Task: estimate the DFT-HSE06 result for Tl2ZrSe3 (010) (P21/m, #11) (8.0-Å-thick slab).
Answer: ionization potential (IP) 5.80 eV

Q: What does DFT-PBEsol give for Sn replacing Sc (Sn_Sc) in a sheet of ScPS4 (on 1 of 6 sublattice sites)?
A: The ionization potential (IP) is 5.63 eV.